First-principles data

Rh$_5$B$_2$ (space group C2/c, #15) by isotropic Eliashberg theory in r²SCAN -> T$_c$ (iso. Eliashberg, r2SCAN) 2.7 K
Y$_2$TeS$_2$ (space group Immm, #71) by DFT-HSE06 -> net magnetization 0.0 μB/atom
CuNpS$_2$ (space group P2$_1$/c, #14) by DFT-r2SCAN -> volume 20 Å^3/atom
rock-salt CaO (space group Fm-3m), (100) surface by DFT-r2SCAN -> VBM depth below vacuum 4.2 eV
ScGa(BO3)2 (space group R-3) by DFT-r2SCAN -> mass per unit volume 4.15 g/cm3, signed distance to the hull of all other phases (positive above) -1 meV atom⁻¹, atomization energy per atom 6.41 eV/atom
Ag$_2$Ga$_2$TeS$_3$ (space group C2, #5) by AMSET without the carriers' screening of phonons (r²SCAN's bands fitted to HSE06's, with spin-orbit coupling) -> relative contribution of polar optical phonons to electron scattering in the pure crystal at 600 K 91 %, AMSET n-type PF_best/PF_worst at 600 K and the optimal doping for the best axis 1.1, n-type PF_max at 600 K (AMSET, best axis) 5.0 μW/(cm K²), electrical conductivity σ calculated with AMSET for 10¹⁹ cm⁻³ electron doping at 600 K 144 S/cm, electron mobility at n = 10¹⁹ cm⁻³ and 600 K (AMSET) 90 cm2/V·s
Ti3SiN (space group Cmcm) by DFT-r2SCAN -> B$_0$ 189 GPa
HgBeS$_2$ (space group I$\bar{4}$2d, #122) by HSE06+D3 -> calculated E$_g$ (direct) 2.65 eV, mass per unit volume 6.19 g/cm3, signed distance to the hull of all other phases (positive above) 27 meV atom⁻¹
ZrRhCu (space group P4/nmm) by DFT-r2SCAN -> average interband ε$_2$ from 800 to 2500 nm 24.4, average C$_{abs}$/V of a small sphere in water (λ = 700–1350 nm) 7.3 μm² per μm³, average C$_{abs}$/V of a small sphere in water (λ = 400–700 nm) 10.1 μm² per μm³
CuV$_2$O$_6$ (space group P$\bar{1}$, #2), gap: HSE06, wavelength: 589, thickness: 500 by an independent-particle absorption spectrum (r²SCAN+U, shifted to HSE06's gap) -> calculated energy of the absorption threshold above the fundamental gap 0.41 eV, index of refraction at 589 nm 2.29, Δn at 589 nm 0.252
CaCu2V2O8 (space group P21/c) by Boltzmann equation in r²SCAN+U -> off-diagonal share of the phonon thermal conductivity at 300 K in an r2SCAN+U BTE calculation 30.75 %, mean fractional linewidth ⟨Γ/ω⟩ at T = 300 K from the r2SCAN+U phonon Boltzmann equation 2.64 %
ZrB (space group R$\bar{3}$m, #166) by DFT-PBEsol -> electrical resistivity of a square nanowire 8 nm wide at 300 K 24.3 micro-ohm cm
Sc$_4$TaN$_5$ (space group Immm, #71), (010) face by DFT-r2SCAN -> E$_{surf}$ 1.4 J m⁻²
SnHgAg2Te4 (space group I-4) by r²SCAN+rVV10 -> mass per unit volume 6.48 g/cm3, signed distance to the hull of all other phases (positive above) 14 meV atom⁻¹, atomization energy per atom 2.69 eV/atom, N(E$_F$) 0.00 per eV per atom
RaYInO$_4$ (space group Pca2$_1$, #29) by DFT-HSE06 -> net magnetization 0.0 μB/atom
ZnSnSbP (space group Cc) by phonons at Γ and the response to a field (r²SCAN+rVV10) -> relative permittivity ε$_r$ (static, AMSET input) 16.0, ħω_po 31 meV
Ce$_3$Os (space group Pnma, #62) by DFT-r2SCAN -> B$_0$ 34 GPa
Mn$_3$Co$_8$Si$_5$ (space group Pm$\bar{3}$m, #221), (211) face by DFT-r2SCAN -> E$_{surf}$ 2.5 J m⁻²
cubic BaZrO3 (space group Pm-3m) by r²SCAN with independent particles and HSE06's gap -> Abbe number 36.5, polarization anisotropy of the absorption onset 0.00 eV, ion-clamped dielectric constant within the independent-particle approximation (IPA) 4.14, photovoltaic efficiency limit for an absorber thickness of 500 nm 0.0 %, α at λ = 589 nm 0.00 per μm [lab value: electronic permittivity = 4]
Y3CBi (space group Cmmm) by the bands' velocities (r²SCAN, with PBEsol's spin-orbit correction) -> unscreened free-carrier plasma energy (r2SCAN meta-GGA, any SOC correction included) 2.69 eV
Sr2Cu2In (space group Immm) by DFT-PBEsol -> net magnetization 0.0 μB/atom
SrY2O4 (space group Pnma) by Boltzmann equation in r²SCAN -> r2SCAN BTE coherent share of κ$_{lat}$ at 300 K 11.00 %, max/min LTC anisotropy at 300 K (DFT-r2SCAN + BTE) 2.45, lowest directional κ$_L$ at 300 K (r2SCAN, phonon BTE) 2.93 W m⁻¹ K⁻¹, mean relative phonon linewidth at 300 K (r2SCAN) 2.4 %, directionally averaged lattice thermal conductivity κ$_L$ at 300 K from the r2SCAN phonon BTE 4.41 W m⁻¹ K⁻¹ [lab value: thermal conductivity = 7.6 W/(m K) (polycrystal, 300 K, 98.8% dense, laser flash)]
K$_2$AgAu (space group Cmcm, #63), (110) face by DFT-r2SCAN -> E$_{surf}$ 0.3 J m⁻²
Y$_2$ZrO$_5$ (space group Pnma, #62) by HSEsol -> E$_{form}$ -3.8 eV/atom
FePd2Pt5 (space group P4/mmm) by phonons alone in PBEsol, with the spins held in order, at 300 K -> phonon contribution to the electrical resistivity at 300 K 12.23 micro-ohm cm, phonon-limited electron MFP at 300 K 9.6 nm
Hf$_3$GeO$_8$ (space group I$\bar{4}$2m, #121), (001) face by r²SCAN+rVV10 -> E$_{surf}$ 1.6 J m⁻²
Cd2GeSiP4 (space group I-4) by DFT-r2SCAN -> shear modulus of elasticity 41 GPa, Young's modulus E 104 GPa
Ca$_3$SbP (space group Pm$\bar{3}$m, #221) by r²SCAN+rVV10 -> volume 31 Å^3/atom
rock-salt CaPo, start: r²SCAN by G0W0@r²SCAN -> minimum direct G0W0 band gap (r2SCAN starting point) 3.14 eV, difference between the direct and fundamental band gaps (G0W0 from r2SCAN) 0.28 eV
ZnAlPSe (space group Pmn2$_1$, #31) by r²SCAN+rVV10 -> net magnetization 0.0 μB/atom
V$_2$Mn$_3$Ga (space group Cmmm, #65), (131) face by DFT-r2SCAN -> E$_{surf}$ 1.9 J m⁻²
LiAgGeF$_6$ (space group P$\bar{3}$1c, #163) by DFT-r2SCAN -> E$_{form}$ -2.5 eV/atom